compound; space group; system; theory; remark; result
H-terminated Ge(100)-(2×1) (one H per dimer atom); -; "band of the antisymmetric Hf-N stretch of N bonded to two C and Hf (mixed with the rock of CH3 bonded to N; 2 modes per cell) at the reacting site after the step Ge-H* + Hf(NMe2)4 → Ge-Hf(NMe2)3* + HNMe2, 1.3 nm² supercell"; rev-vdW-DF2; the product may have lower forms; harmonic wavenumber (intensity-weighted mean) 532 cm-1
gadolinium- and titanium-doped Pca2_1 Hf₀.₅Zr₀.₅O₂ with the two dopants on 12.5% and 6.25% of the cation sites respectively and 3.12% of the O sites vacant for charge compensation; -; no applied stress, random alloy modelled by one Hf₁₃Zr₁₃Gd₄Ti₂O₆₂ SQS, single-domain, axis convention: 1 the longest axis, 3 parallel to P on the fluorite-referenced branch; LDA; "not checked against measurements; the polar phase is strongly distorted"; "elastic constant C11 355 GPa; elastic constant C22 394 GPa; elastic constant C33 385 GPa; elastic constant C23 137 GPa; elastic constant C13 121 GPa; elastic constant C12 153 GPa"
amorphous In-Ga-Zn-O (In:Ga:Zn = 4:1:1); -; "O atom (neighbours Zn at 2.05 Å (which has 4 O), Zn at 2.08 Å (4 O), In at 2.17 Å (3 O), In at 2.22 Å (6 O); 3.12 Å from the defect) at an O vacancy (charge +1; the missing O was bonded to 2 In and 1 Ga; nearest metals In at 1.5 Å, Ga at 2.6 Å, In at 2.7 Å, Zn at 3.2 Å and In at 4.7 Å)"; r2SCAN; "not checked against measurements; a learned potential made the glass; this form is never the stable one in HSE06"; "isotropic ¹⁷O hyperfine coupling -47.8 MHz; principal ¹⁷O hyperfine value (smallest in size) -35.9 MHz; principal ¹⁷O hyperfine value (middle in size) -36.4 MHz; principal ¹⁷O hyperfine value (largest in size) -71.2 MHz"
Al replacing In near the interface of an amorphous HfO₂ layer on amorphous In₃GaZn₂O₈; -; within non-crystalline In₃GaZn₂O₈, 3.3 Å from interface no. 1; r2SCAN; "one site in one model; one charge is only metastable; the glass itself may hold the carrier; the same calculation in HSE06 missed its lab check"; transition level above valence band of amorphous In3GaZn2O8 (+1/0) -0.61 eV
low-density amorphous InGaZnO₄ (5.24 g/cm³); -; "O atom (bonded to 1 In, 1 Ga and 1 Zn; 2.85 Å from the defect) at an O vacancy holding one H (charge -1; as H on metal; the missing O was bonded to 1 Ga and 2 Zn; nearest metals Zn at 1.3 Å, Zn at 1.6 Å, Ga at 1.7 Å, In at 3.1 Å and Zn at 3.5 Å)"; LAK on r2SCAN geometries; "such values missed their lab check; a learned potential made the glass; metals trap two of the electrons, and in HSE06 such forms are almost never as stable as charge +1"; quadrupole coupling C_Q of ¹⁷O 4.97 MHz
α-cristobalite SiO2(101) with 4.9 single silanols per nm²; -; "C atom (in CH3Cl3MoO; bonded to 3 H and O) of the adsorbed product of the step O-MoCl4* + MeOH → O-MoCl3(OMe)* + HCl (earlier: MoCl5 binds at O-H and loses Cl as HCl), coverage 0.61 per nm²"; r2SCAN ΔSCF on r2SCAN+rVV10 geometries; "its lab check passed, but had no case like this; the product may have lower forms"; core-level C 1s binding energy (from the vacuum level of the adsorbate-free surface, calibrated to one measured line) 292.46 eV
gaseous RhH(chd)⁻; -; doublet, anion of: (1,3-cyclohexadiene)hydridorhodium; ωB97X-D3(BJ); -; "Hirshfeld charge on the Rh atom -0.01 e; Hirshfeld charge on the lone H on the central Rh -0.27 e; Hirshfeld charge on the 1,3-cyclohexadiene ligand -0.72 e; Hirshfeld spin population on the Rh atom 0.83; Hirshfeld spin population on the lone H on the central Rh 0.01; Hirshfeld spin population on the 1,3-cyclohexadiene ligand 0.15"
D019 Mg₀.₂₅Cd₀.₇₅; P6₃/mmc; r²SCAN geometry; PBEsol + Boltzmann transport with a constant mean free path; the same calculation in r2SCAN missed its lab check; "ordinary weak-field Hall coefficient at 295 K (negative if electron-like) (field along a) 0.750 ×10⁻¹⁰ m³/C; ordinary weak-field Hall coefficient at 295 K (negative if electron-like) (field along c) 1.20 ×10⁻¹⁰ m³/C; ordinary weak-field Hall coefficient at 295 K (negative if electron-like) (averaged over directions) 0.901 ×10⁻¹⁰ m³/C"